Simulation summary

Crystal & Symmetry & Case & Theory & Remark & Result \\
\hline
amorphous TiO2 with one added Sn atom & - & q = +2, average of the lowest-energy sites of the cells & DFT-r2SCAN & a learned potential made the glass & Bader charge of Sn 1.53 e; total spin magnetic moment 0.0 μB \\
TiSi2 & #63 & Sn diffusion via vacancies, substituting for Si, with an Si vacancy partner, cell setting a < c < b & DFT-r2SCAN & - & Bader charge of Sn in the lowest-energy configuration -0.14 e; m_Sn, lowest-energy state 0 μB; defect relaxation volume in the ground state 4.3 Å3; nearest tin-silicon separation in the lowest-energy state 2.63 Å; nearest tin-titanium separation in the lowest-energy state 2.68 Å \\